First-principles data

compound & symmetry & system & method & remark & result \\
\hline
Mg$_2$RhCuSb$_2$ & P$\bar{4}$m2, tetragonal & - & r2SCAN+rVV10 & - & ΔH$_f$ -0.46 eV atom⁻¹ \\
ThCoGe$_2$ & Cmcm, orthorhombic & - & r2SCAN & - & ΔH$_f$ -0.64 eV atom⁻¹ \\
lanthanum sulfide chloride & P4/nmm, tetragonal & - & HSE06 & - & computed E$_{gap}$ 3.76 eV \\
L12 Pt3Sn & Pm-3m & - & LDA & - & compression modulus 246 GPa \\
Sc$_3$SbS$_3$ & I4$_1$32, cubic & - & r2SCAN & - & elastic shear modulus 40 GPa; Young's modulus E 99 GPa \\
La$_3$Sc$_2$Al$_3$O$_{12}$ & Ia$\bar{3}$d, cubic & - & HSE06 & - & computed E$_{gap}$ 5.36 eV \\
MnP-type palladium monogermanide & Pnma, orthorhombic & - & r2SCAN & - & theoretical density 9.21 g/cc; energy above the convex hull of competing phases -27 meV/atom; E$_{coh}$ per atom 4.41 eV atom⁻¹; density of states at the Fermi level 0.25 per eV per atom \\
Ba$_9$(AsO$_5$)(AsO$_4$)$_5$ & P1, triclinic & - & HSE06 & - & computed direct band gap 5.76 eV; computed band gap with SOC 5.70 eV \\
Sn$_5$O$_6$ & P2$_1$, monoclinic & - & r2SCAN & - & compression modulus 23 GPa \\
Ca$_3$MgCdO$_5$ & Cm, monoclinic & - & r2SCAN & or more & highest hole effective mass in any crystal direction 50 m0 \\
BaMg4Te5 & P213 & - & a learned potential, on slabs that it relaxed and DFT didn't & - & ⟨γ⟩_Wulff (MLIP-relaxed slabs, not DFT-relaxed) 0.43 J/m2; area fraction of the dominant facet family in the Wulff shape (MLIP-relaxed slabs, no DFT relaxation) 50 %; flatness of the equilibrium crystal shape from slabs relaxed with a machine-learning potential rather than DFT 1; equilibrium morphology elongation (slabs optimised with an ML potential, not with DFT) 1; sphericity of the equilibrium crystal shape from slabs relaxed with a machine-learning potential rather than DFT 0.96 \\
TlGaSiSe$_4$ & I222, orthorhombic & - & r2SCAN+rVV10 & - & elastic shear modulus 14 GPa; Young's modulus E 36 GPa \\
Mg$_2$Ni$_3$Pt (10$\bar{1}$2) surface & P6$_3$/mmc, hexagonal & - & r2SCAN & - & specific surface energy 1.60 J/m2 \\
Nb6Ni16Ge3As4 & I4/mmm & (100) surface, no spin & r2SCAN & - & specific surface energy 1.92 J/m2 \\
Cu$_{15}$Sn$_{16}$Br & R$\bar{3}$m, rhombohedral & - & r2SCAN+rVV10 & - & magnetic moment per atom 0.00 μ_B/atom \\
ordered Ba$_{0.5}$Sr$_{0.5}$O & R$\bar{3}$m, rhombohedral & - & r2SCAN & - & theoretical density 5.57 g/cc; energy above the convex hull of competing phases 23 meV/atom; E$_{coh}$ per atom 5.22 eV atom⁻¹ \\